DFT results

According to r2SCAN, SrLa4ON4 (space group I4/m) has a principal EFG component Vzz at the N site of 0.50 ×10²¹ V/m², an EFG asymmetry parameter η at the N site of 0.02, a N quadrupolar coupling magnitude of 0.246 MHz and a highest nuclear quadrupole resonance frequency of nitrogen of 0.186 MHz.
At the r2SCAN level, Ba3CaTi2O8 (space group P-3m1) shows a splitting of the top two valence bands of 0.00 eV.
According to r2SCAN, TiRhPdGa (space group I-4m2, tetragonal) has an average interband ε₂ between 800 and 2500 nm of 31.
According to r2SCAN+rVV10, Ba₂Zr₆PCl₁₇ (space group I4/m, tetragonal) has a conduction-band density-of-states effective mass of 9.8 mₑ, an effective density of states for electrons at T = 300 K of 7.6e+20 cm^-3, a separation between the lowest conduction band and the next one of the same spin of 0.04 eV, a hole eff. mass of 11 mₑ, a density of states effective mass of holes of 11 mₑ and an effective density of states in the valence band at 300 K of 9.4e+20 cm^-3.
According to r2SCAN, NaBa₂Cu₃S₅ (space group C2/m, monoclinic) has a mean atoms-in-molecules (AIM) charge on Na of 0.85 e, a mean atoms-in-molecules (AIM) charge on Ba of 1.45 e, a mean atoms-in-molecules (AIM) charge on Cu of 0.43 e and a mean atoms-in-molecules (AIM) charge on S of -1.01 e.
At the r2SCAN level, PtTl₂ (space group I4/mcm, tetragonal) shows an unscreened free-electron (Drude) plasma energy of 5.00 eV, a smallest eigenvalue of the unscreened plasma frequency tensor of 4.25 eV, an energy of the lowest plasmon mode of 11.18 eV, a Q_LSP (−ε′/ε″) at 633 nm of 0.82, a total solar absorptance of an opaque surface of 30 % and a T_vis of a 10 nm film of 26 %.
According to r2SCAN, KNaLaTaO₅ (space group P4/nmm, tetragonal) has an elastic constant C11 of 177 GPa, an elastic constant C12 of 39.6 GPa, an elastic constant C13 of 45.8 GPa, an elastic constant C33 of 113 GPa, an elastic constant C44 of 31.3 GPa and an elastic constant C66 of 29.1 GPa.
At the r2SCAN level, Tm2Pd2In (space group P4/mbm) shows an incompressibility of 99 GPa.
According to r2SCAN+U, CaCo₂Si₄O₁₂ (space group C2, monoclinic) has a formation energy relative to the convex hull of 73 meV per atom and a mass density of 3.61 g/cm³.
According to r2SCAN with spin–orbit coupling, Rb₃Bi₂ScSe₆ (space group C2/m, monoclinic) has an Eg (r2SCAN+SOC) of 1.45 eV.
According to r2SCAN with spin–orbit coupling, C7H6N2S2 (space group P21/c) has a spin-splitting energy ΔE (VB) of 0.00 meV, a linear spin-splitting coefficient for holes of 0.00 eV Å, a conduction band spin-splitting energy of 0.00 meV and a coefficient α of the linear-in-k spin splitting in the conduction band of 0.00 eV Å.
According to r2SCAN+rVV10, C₃₀H₂₂ (space group P-1, triclinic) has a mean Bader basin volume V_Bader of C of 11.1 Å³ and a mean Bader basin volume V_Bader of H of 6.8 Å³.